1. the gas-phase dissociative electron attachment e⁻ + In(CF3) → In + CF3⁻: PBE0-D3(BJ)//ωB97X-D3(BJ) (remark: not checked against measurements) thermochemical threshold energy at 0 K 0.80 eV
2. process VO(OH)(g) + e⁻ → V(OH)(g) + O⁺(g) + 2e⁻: ωB97M-V//ωB97X-D3(BJ) (remark: not checked against measurements) thermochemical threshold energy at 0 K 20.11 eV